Computed values

Q: What does r2SCAN0 give for Zn2AuF5 (C2/c)?
A: The static dielectric constant is 7.

Q: What does HSE06+D3 give for Ba2TeI2 (R-3m)?
A: The theoretical band gap is 3.3 eV.

Task: estimate the r2SCAN+rVV10 result for TiScSb (P4/nmm).
Answer: highest magnetic moment on any atom 0.65 μ_B, magnetisation μ0M 0.00 T, absolute value of the spin polarization at EF 0.00 % and energy advantage of parallel spin alignment over the best alternative arrangement -18 meV per magnetic atom

Task: estimate the r2SCAN, harmonic result for AgSmO2 (R-3m).
Answer: r2SCAN frequency of the lowest optical mode at Γ (negative values denote imaginary frequencies) 81 cm⁻¹, r2SCAN frequency of the highest-lying Γ phonon before the LO-TO correction 600 cm⁻¹, lowest cell-doubling phonon frequency (r2SCAN, negative if imaginary) 13 cm⁻¹, frequency of the leading phonon instability in r²SCAN (negative, 0 if no mode is unstable) 0 cm⁻¹, ω_max (r2SCAN) 642 cm⁻¹ and average phonon frequency ⟨ω⟩ calculated with r2SCAN 261 cm⁻¹

Q: What does r2SCAN+D4 give for Bi4Te3S3 (R3m)?
A: The shear modulus is 18 GPa and the tensile modulus is 45 GPa.

Q: What does DFT-r2SCAN give for HfCa4N4 (P-1)?
A: The compression modulus is 95 GPa.

Task: estimate the DFT-HSE06 result for Al2Cu2Se3S (C2).
Answer: theoretical smallest direct band-gap energy Eg,dir 2.46 eV, calculated density 4.43 g/cc and E_compound − E_competing phases 5 meV/atom

Q: What does r2SCAN's bands fitted to HSE06's (with spin-orbit coupling) give for In4Y4O11 (P1)?
A: The band gap used in the calculation (HSE06 with spin-orbit coupling) is 2.31 eV.

Q: What does ensemble Monte Carlo (on r2SCAN's valleys corrected by HSE06) give for chalcopyrite AlCuSe2?
A: The electron drift velocity reduction from E_peak to 2E_peak is 27 %, the maximum electron drift velocity is 1.89 10⁷ cm/s, the E-field to attain 90% of max. electron velocity is 22 kV/cm, the μe along the field (Monte Carlo) is 1200 cm²/Vs, the field Ep at the maximum of the electron velocity-field characteristic is 30 kV/cm and the average carrier energy for electrons under a 100 kV/cm applied field is 0.695 eV.

Q: What does Boltzmann equation in the hybrid HSE06 give for Cu2Mg(PO4)2 (P1) (remark: without scattering by spins)?
A: The max-to-min anisotropy ratio of the phonon thermal conductivity at 300 K from HSE06 BTE calculations is 1.91, the κL along the lowest-κ direction at 300 K (HSE06, BTE) is 4.44 W/(m K) and the HSE06 lattice thermal conductivity κ_lat at 300 K, averaged over x, y and z is 6.54 W/(m K).

Task: estimate the derived from AMSET without the carriers' screening of phonons (r2SCAN's bands fitted to HSE06's, with spin-orbit coupling), and from the phonons' Boltzmann equation (r2SCAN) result for AuNa2P (Cmcm).
Answer: ZT_max (p-type, T = 600 K, κph scaled from 300 K) 0.73

Q: What does r2SCANh give for SmK3Sb2O6 (P-3m1) (remark: without LO-TO splitting)?
A: The ω_max(Γ) is 809 cm⁻¹.

Task: estimate the a fit to the RPA's screening (on r2SCAN's bands) result for Sn4Al2O11 (P-1).
Answer: screening parameter μ 1.39 Å⁻¹

Task: estimate the DFT-r2SCAN result for Ir4HfMg3(1 1 0) surface (Im-3m).
Answer: surface energy σ 2.1 J/m^2

Q: What does TASK give for BaLiAs (P-6m2)?
A: The theoretical Eg^dir − Eg (TASK) is 0.00 eV.

Q: What does r2SCAN+rVV10 give for In2Te2S (Imm2)?
A: The compression modulus is 25 GPa.

Task: estimate the DFT-r2SCAN result for SmPdSn (Pnma).
Answer: mean interband contribution to Im ε between 800 and 2500 nm 20.9, spectrally averaged (700–1350 nm) volume-normalised absorption of a small nanosphere in water 7.5 μm² per μm³ and spectrally averaged (400–700 nm) volume-normalised absorption of a small nanosphere in water 17.5 μm² per μm³

Q: What does G0W0@r2SCAN give for Al3AgAs2Te2 (P-4m2) (start: r²SCAN)?
A: The lowest direct QP gap from one-shot GW starting from r2SCAN is 2.00 eV and the lowest direct bandgap relative to the fundamental bandgap (one-shot GW from r2SCAN) is 0.10 eV.

Q: What does DFT-r2SCAN give for VAs6O12 (R-3)?
A: The shear modulus is 15 GPa and the tensile modulus is 36 GPa.

Q: What does DFT-r2SCAN give for NaAuSe2 (P21/c)?
A: The magnetization M is 0.0 μB per atom.

Task: estimate the DFT-HSE06 result for MgMn2P2O8 (P-1).
Answer: mean free path above which phonons carry half of the heat at 300 K (Boltzmann transport, HSE06) 21.3 nm and four-phonon scattering fraction for heat-carrying phonons at 300 K (BTE, HSE06) 9.7 %

Q: What does rev-vdW-DF2 give for PdTeCl2 (P-1)?
A: The formation energy is -0.6 eV/atom.

Q: What does DFT-HSE06 give for V3Pb5O12 (P6_3/m)?
A: The theoretical band gap is 1.3 eV.

Task: estimate the Meep, on r2SCAN+rVV10 result for InHg2Ac (Cmcm).
Answer: wire-grid polarisation extinction ratio for 365 nm light 23.2 dB and WGP transmission T (λ = 365 nm) 66 %